Calculated properties

Au2Bi2O2SSe in P4mm
functional: r2SCAN+D3(BJ)
formation energy: -0.6 eV/atom

Ni₃Zn₃Ga₂ in Pmmm
functional: DFT-PBEsol
formation energy: -0.3 eV/atom

SnReMoS₆ in P3m1
functional: DFT-HSE06
remark: doubtful: it includes the strain energy of another functional's geometry
formation energy: -0.3 eV/atom

SrBi₂S₄ in R3̄m, ordered R3̄m structure with 20% unlike-atom pairs
functional: rev-vdW-DF2
formation energy: -0.8 eV/atom

In5AlP4Sb2 in P3m1
functional: DFT-PBEsol
formation energy: -0.1 eV/atom

VWNbS₆ in Cm
functional: rev-vdW-DF2
formation energy: -1.1 eV/atom

Sr3WS6 in C2/m
functional: DFT-PBEsol
formation energy: -1.3 eV/atom

Ga2STe2 in Imm2
functional: DFT-HSE06
formation energy: -0.5 eV/atom

TaNbC2 in P2/m, P2/m order
functional: DFT-r2SCAN
formation energy: -0.7 eV/atom

IrCo₂Ni₂Al₅ in R3m
functional: DFT-r2SCAN
remark: doubtful: it includes the strain energy of another functional's geometry
formation energy: -0.7 eV/atom

Ni₃In₂Se₂ in R3̄m
functional: rev-vdW-DF2
formation energy: -0.3 eV/atom

AuAg2Sn2 in Pmma
functional: TM
remark: doubtful: it includes the strain energy of another functional's geometry
formation energy: 0.0 eV/atom